Simulation summary

ZnTe (P6422), Be substituting for Zn, 1 in 12; DD-r2SCANH; theoretical widest gap in the density of states around EF 1.538 eV; theoretical E_gap (HOMO-LUMO) 1.538 eV; vs observed: undoped ZnTe (cubic, F-43m): band gap = 2.2 eV (298 K)